Q: What does DFT-r2SCAN give for TiBa2O4 (#139) (remark: doubtful)?
A: The mean electron effective mass is 0.71 m_e.

Measurements on unstrained CuGa0.5Al0.5Se2 (alloy) find a band gap of 2.21 eV (single crystal, 10 K, from A exciton series, wavelength-modulated reflectivity).
Task: estimate the DFT-HSE06 result for ordered CuGa0.5Al0.5Se2 (#39) (at the lattice parameters of Cu2InAlSe4).
Answer: calculated band gap 0.6 eV

Q: What does DFT-HSE06 give for Al6Ag2CoRu (#156) (-1.2% isotropic strain within the (10-10) plane)?
A: The volume is 16 Å³/atom.

Task: estimate the DFT-HSE06 result for CuAg9 (#47) (remark: doubtful: the k-mesh, or the interpolation on it, may be too coarse).
Answer: density of states within about 0.2 eV of the Fermi level 0.222 states/eV per atom

Q: What does DFT-r2SCAN give for ordered Pb2HgS2.5Se0.5 (#156)?
A: The volume is 32 Å³/atom.

Q: What does DFT-PBEsol give for In3BP4 (#44) (-2.4% isotropic strain within the (001) plane)?
A: The volume is 22 Å³/atom.

Task: estimate the PET-OMat-S (machine-learned potential) result for ordered MgSnTe0.75S0.25Se (#1).
Answer: volume 26 Å³/atom

Task: estimate the PET-OMat-S (machine-learned potential) result for VFeCo4S8 (#160).
Answer: elastic constant C44 54.03 GPa, Poisson's ratio (Hill average) 0.270, longitudinal speed of sound in a polycrystal 6.040 km/s, transverse speed of sound in a polycrystal 3.393 km/s and elastic Debye temperature 457.8 K